crystal & case & theory & remark & result \\
\hline
V_Si defect near SiO$_{2}$-covered Si(001) (model 3) & 0.5 Å into the Si from interface 1, at a site bonded to 4 Si & HSE06 & one site in one model; one charge is only metastable; includes a wider rearrangement of the stack; this method missed its lab check & transition level above valence band of Si (0/-1) 1.90 eV; transition level below conduction band of Si (0/-1) -0.78 eV; transition level above valence band of amorphous SiO2 (0/-1) 5.33 eV; transition level below conduction band of amorphous SiO2 (0/-1) 2.14 eV \\
O vacancy near the interface of ZrO$_{2}$ on SiO$_{2}$ on Si(001) & depth 4.7 Å into a-ZrO$_{2}$ from the second SiO$_{2}$–ZrO$_{2}$ interface (interface 3), bonded to 3 Zr & r2SCAN & one site in one model; a metastable level in HSE06; the glass itself may hold the carrier; the same calculation in HSE06 missed its lab check & transition level above valence band of Si (+1/0) 0.32 eV \\
Si vacancy near the interface of HfO$_{2}$/SiO$_{2}$ on Si (110) & 0.6 Å into the Si from interface 4, the lower (110) face of Si against SiO2, at a site bonded to 1 O + 3 Si & r2SCAN & one site in one model; one charge is only metastable; the defect moves or rebonds away from this site; includes a wider rearrangement of the stack; not converged with the cell's size; the same calculation in HSE06 missed its lab check & transition level above valence band of Si (+2/0) -0.22 eV; transition level above valence band of Si (+1/0) -0.50 eV; transition level above valence band of Si (0/-2) 1.17 eV; transition level above valence band of Si (-1/-2) 0.92 eV \\
P_Si in the vicinity of the Si$_{4}$O$_{5}$N$_{2}$/Si(001) interface & at a depth of 1.0 Å in the Si from interface 1 & TASK & one site in one model; the same calculation in HSE06 missed its lab check & transition level above valence band of Si (+1/-1) 0.93 eV \\
Si vacancy near the interface of Hf$_{0.5}$Zr$_{0.5}$O$_{2}$/SiO$_{2}$ on Si (001) & 7.2 Å inside the Si from Si/SiO$_{2}$ interface 1 (top (001) face of Si), site with 4 bonds to Si & TASK & one site in one model; a nearby site is lower; a lower state of another sort isn't counted; the defect moves or rebonds away from this site; the same calculation in HSE06 missed its lab check & transition level above valence band of Si (0/-1) 0.39 eV \\
interstitial H atom near the interface of a Si$_{2}$N$_{2}$O layer on Si(001) & 0.5 Å into the Si from interface 1, bonded to 1 Si at charge +1, bonded to 1 Si at charge -1 & HSE06 & one site in one model; a metastable level; includes a wider rearrangement of the stack; this method missed its lab check & transition level above valence band of Si (+1/0) 1.05 eV; transition level below conduction band of Si (+1/0) 0.08 eV; transition level above valence band of amorphous Si2N2O (+1/0) 2.55 eV; transition level below conduction band of amorphous Si2N2O (+1/0) 2.46 eV \\
Si monovacancy near the interface between HfO$_{2}$ and Si(001) & 8.5 Å into the Si from interface 2, the lower (001) face of Si against HfO2, at a site bonded to 4 Si & TASK & one site in one model; the same calculation in HSE06 missed its lab check & transition level above valence band of Si (0/-1) 0.66 eV \\